Ca<sub>2</sub>N (calcium subnitride) (R-3m), at 3 GPa
functional: MS2
density of states N(E) averaged over approximately E<sub>F</sub> ± 0.2 eV: 0.322 states/eV per atom
average band velocity magnitude at E<sub>F</sub>: 4.295 10⁵ m/s

Ta<sub>2</sub>N<sub>3</sub> (P-3m1), on the lattice of V2N3
functional: r2SCAN
density of states N(E) averaged over approximately E<sub>F</sub> ± 0.2 eV: 0.245 states/eV per atom